DFT results

Within transition-state theory on optB88-vdW//r²SCAN+rVV10, dicarbonyl(cyclopentadienyl)cobalt adsorbed on SiOCH, modeled as methylated amorphous SiO2 with 2.8 Si-CH3 and 1.4 OH per nm² (1.45 nm² cell, gas at 10 Pa) (remark: not checked against measurements; one patch of a glass that a learned potential made; the slab may have a lower form) is found to have a log10 θ_mol,eq (fractional, non-reactive) at 250 °C of -5.4.